Calculated properties

Crystal  Symmetry  Theory  Formation enthalpy [eV/atom]
tetragonal AlCr2LiSi2  P4mm, tetragonal  r²SCAN  -0.09